Simulation summary

We ran PBE on a Si dopant on an Al site in Al2Cu intermetallic (P-3m1, no. 164) (1-in-18 replacement) and found that its substitution energy is 0.46 eV.

When O substituting for N (site 2 of 3) in YSc4N5 (R-3m) (1 in 15) is calculated with PBE, the substitution energy is -3.20 eV.

We ran r2SCAN on Zn substituting for Li (site 1 of 3) in Li2MgSi (P-43m) (1 in 16) (remark: doubtful) and found that its substitution energy is 0.99 eV.

When a P dopant on a N site in ScTaN2 (scandium tantalum nitride) (P63/mmc, no. 194) (1-in-16 replacement) is calculated with PBEsol, the substitution energy is 3.99 eV.

When a Sc dopant on an Y site in YPt5 intermetallic (P6/mmm, no. 191) (1-in-6 replacement) is calculated with PBEsol, the substitution energy is 1.14 eV.

When Br substituting for Cl in a sheet of ZrNCl (1 in 8) is calculated with PBEsol, the substitution energy is 0.35 eV.

We ran PBE on an O dopant on a C site (site 2 of 2) in Hf4C3N (R-3m, no. 166) (1-in-12 replacement) (remark: doubtful: it includes the strain energy of another functional's geometry) and found that its substitution energy is -3.34 eV.

We ran vdW-DF-cx on a Sr dopant on a Ba site in BaZnOS (Cmcm, no. 63) (1-in-8 replacement) (remark: doubtful: it includes the strain energy of another functional's geometry) and found that its substitution energy is 0.16 eV.

We ran PET-OMat-S (machine-learned potential) on a Si dopant on a Ga site in zinc blende GaSb (F-43m, no. 216) (1-in-16 replacement) and found that its substitution energy is 0.98 eV.

We ran PBEsol on Ga substituting for Ti in TiO2 (Fd-3m) (1 in 8) and found that its substitution energy is 6.15 eV.

When Sn substituting for Al in GaAlAs2 (P-4m2) (under +2% of biaxial strain in the (001) plane, 1 in 8) is calculated with SevenNet-0 (machine-learned potential), the substitution energy is 0.97 eV.

When a Se dopant on an As site in zinc blende InAs (1-in-16 replacement) is calculated with SevenNet-0 (machine-learned potential), the substitution energy is -0.40 eV.